First-principles data

(3 0 1) cubic Bi12GeO20 surface (space group No. 197) by r²SCAN -> ionization potential 5.31 eV
(10-11) trigonal Mg2CaP2 surface (space group No. 164) by r²SCAN -> ionization potential 4.00 eV
Ag2S (space group Cmcm), (010) surface by r2SCAN+rVV10 -> ionization potential 6.14 eV
(1 0 2) tetragonal Ga2MgSiN4 surface (space group No. 121) by r²SCAN -> ionization potential 5.28 eV
(0 0 1) triclinic lithium yttrium molybdate surface (space group No. 2) by r²SCAN -> ionization potential 8.01 eV
BiSc3S6 (space group Fdd2), (100) surface by r2SCAN+rVV10 -> ionization potential 5.78 eV
alpha-LiAlO2 (space group R-3m), (10-14) surface by r²SCAN -> ionization potential 6.19 eV
Cd3TeSe2 (space group P3m1), (11-20) surface by r2SCAN+rVV10 -> ionization potential 5.74 eV